Calculated properties

When C at the Al position in tetragonal ordered In0.5Al0.5P (P-4m2) is calculated with G₀W₀@r2SCAN + r2SCAN relaxation energies (remark: not converged with the cell's size; not checked against measurements), the (0/+1) thermodynamic transition level above the valence band edge is 1.42 eV and the (−1/0) thermodynamic transition level above the valence band edge is 1.62 eV.
When N on O's site next to Ti on Hf's site in HfO2 (Pca21) (charge 0, spin 1/2, on the O site with 3 Hf at a mean 2.10 Å, about C1 symmetry, nucleus: O with 3 Hf at 2.04 to 2.15 Å, 2.86 Å from the atom with the most spin) is calculated with r2SCAN on HSE06 geometries (remark: this charge is never the stable one; the electron may be partly the host's own), the electric quadrupole interaction constant eQV_zz/h of O-17 is 1.90 MHz and the spin density integrated over the atom's Voronoi cell is 0.018 electrons.
We ran PBE0-D3(BJ)//ωB97X-D3(BJ) on the post-reaction complex of the gas-phase protolysis Sn(N(CH3)2)4 + HCl → Sn(N(CH3)2)3Cl + HN(CH3)2 (singlet) (remark: not checked against measurements) and found that its H(298 K) − ΣH(free reactants, 298 K) is -131.0 kJ/mol.
We ran HISS on Pd on Al's site in wurtzite AlN (P63mc) (net spin 3 μB at charge 0 and 2 μB at charge -1) (remark: such values missed their lab check) and found that its photon energy of vertical emission on electron capture at charge 0, if radiative is 3.20 eV, its vertical photoionization energy for electron emission from charge state -1 is 4.43 eV, its photon energy of vertical emission on hole capture at charge -1, if radiative is 2.18 eV and its vertical hole photoionization energy of the defect in charge state 0 is 3.42 eV.
We ran r2SCAN+rVV10 on the reaction NH2(surface) + 1/2 F2(g) → F(surface) + 1/2 N2(g) + H2(g) on GaN(10-10) with 6.1 × 10¹⁴ NH2 cm⁻² replaced by F, starting from one NH2 per top Ga and one H per top N (0.99 nm² cell) (remark: not checked against measurements) and found that its average reaction energy from zero to this coverage is -2.55 eV.
We ran DFT (r2SCAN) on Cl on O's site next to interstitial O in monoclinic ZrO2 (P21/c) (charge +1, at a 3-fold site of O, C1 symmetry, local vibrational mode: the only one, mainly a stretch of O-O) (remark: its lab check passed, but had no case like this) and found that its isotopic shift in harmonic frequency when the defect's ¹⁶O is replaced by ¹⁸O is -24.6 cm^-1 and its change in harmonic vibrational wavenumber when one ¹⁶O located 1.48 Å from the defect's oxygen is replaced by ¹⁸O is -25.0 cm^-1.
When the transition structure for RhH2(SH)(CO)3 formation from RhH(CO)3 and H2S by gas-phase oxidative addition (singlet path) is calculated with ωB97X-D3(BJ), the breaking sulfur–hydrogen bond distance is 1.75 Å, the S-H Mayer bond order (breaking bond) is 0.37, the distance between the Rh and S atoms of the bond being made is 2.43 Å, the Mayer bond order between the bond-forming Rh and S atoms is 0.72, the distance between the Rh and H atoms of the bond being made is 1.63 Å and the Mayer bond order between the bond-forming Rh and H atoms is 0.56.
When interstitial H near the interface of SiO2 on relaxed Si0.25Ge0.75(001) (0.4 Å into the Si0.25Ge0.75 from interface 1, bonded to 2 Si at charge +1, bonded to 1 Si at charge -1) is calculated with hybrid DFT (HSE06) (remark: one site in one model; its rebonding leaves an atom further out short of a bond; this method missed its lab check), the (+1/-1) charge transition level above the VBM of Si0.25Ge0.75 is 0.49 eV, the energy from the +1/-1 defect transition level up to the Si0.25Ge0.75 CBM is 0.34 eV, the Et − Ev (+1/-1), a-SiO2 is 4.85 eV and the energy from the +1/-1 transition level up to the amorphous SiO2 CBM is 2.63 eV.